Computed values

freestanding (110)-oriented Hf0.5Zr0.5O2 thin film 8 cation layers thick, cut from the ferroelectric orthorhombic Pca2_1 phase, c-axis polarization, alternating hafnium and zirconium planes, uncovered surfaces; r2SCAN on r2SCAN+rVV10 geometries (remark: not checked against measurements); E_surf (mean of both faces) 1.72 J m-2; excess energy over the monoclinic bulk crystal (space group P21/c) 550.0 meV per cation; polymorph energy of the bulk from which the slab was cut, measured from the monoclinic (P21/c) bulk 55.3 meV per cation; absolute difference in E_vac between the top and bottom surfaces 0.00 eV
unsupported 8-cation-layer HfO2 (110) slab cleaved from the monoclinic P21/c phase, added O coverage of 1 per 38 Å² on each face, bound as peroxide; PBEsol on r2SCAN+rVV10 geometries (remark: not checked against measurements); E_surf (mean of both faces, relative to the crystal and free O2 at 0 K) 1.56 J m-2; relative energy (references: bulk monoclinic P21/c and free O2, 0 K) 461.8 meV per cation; surface peroxide formation energy E_f per extra O atom (bare slab reference, O2 reservoir, negative if favorable) 0.078 eV; absolute difference in E_vac between the top and bottom surfaces 0.00 eV
a free-standing (110) film of 8 cation layers cut from tetragonal (P42/nmc) ZrO2, indexed on a 3.6 × 3.6 × 5.2 Å cell, bare; r2SCAN+rVV10 (remark: not checked against measurements; it may have no barrier to the lower form; only metastable); E_surf (mean of both faces) 2.04 J m-2; excess energy over the monoclinic bulk crystal (space group P21/c) 482.0 meV per cation; E − E_min (E_min: lowest energy found for this film) 58 meV per cation; absolute difference in E_vac between the top and bottom surfaces 0.02 eV